{"formula": "Ta₂NbSi₆", "sg": "C222, orthorhombic", "xc": "r2SCAN meta-GGA", "density of states within about 0.2 eV of the Fermi level [states/eV per atom]": 0.312}